Calculated properties

r2SCAN gives cubic RuNiCoGa in No. 216 a density of 9.806 g/cm³, a mean distance to the nearest neighbour of 2.513 Å, a lattice constant a of 5.802 Å and a mean distance from the Ni site to its 8 nearest neighbours of 2.513 Å.

LDA predicts that Sc4FePd in P4/mmm has a density of states within about 0.2 eV of the Fermi level of 0.916 states/eV per atom.

PBEsol gives orthorhombic Cd3MgS2Te2 in No. 25 a mean electron mass of 0.10 electron masses.

PET-MAD-S 1.6+D3(BJ) (machine-learned potential) predicts that tetragonal GaBN2 in No. 115 (uniaxial strain ∥ [110]: +2%, transverse dimensions constant) has an energy relative to the unstrained cell of 4.373 meV/atom and a uniaxial stress, positive in tension of 8.404 GPa.

PBEsol predicts that Heusler MnCo2Si in No. 225 has a lattice constant a of 5.560 Å, a density of 7.763 g/cm³ and a mean distance to the nearest neighbour of 2.408 Å. In experiments on MnCo2Si (Fm-3m), a = 5.645 Å (Heusler).

PET-MAD-S 1.6 (machine-learned potential) gives hexagonal HfZrSbP in No. 187 a shear modulus (Hill average) of 70.08 GPa, a Young's modulus (Hill average) of 175.6 GPa, an elastic constant C11 of 180.7 GPa, an elastic constant C12 of 71.73 GPa, an elastic constant C13 of 93.72 GPa and an elastic constant C33 of 189.0 GPa.

PBEsol predicts that SnGe3Te4 in Pmmm has an energy of formation of -0.12 eV per atom.

LDA gives monoclinic Pt2Cu3Au3 in No. 6 (Pm atomic arrangement with 43% mixed pairs) a density of states within about 0.2 eV of the Fermi level of 0.401 states/eV per atom.